Simulation summary

CdZnSSe (space group P-6m2) was studied in rev-vdW-DF2, where its average volume per atom equals 26.4 Å3/atom.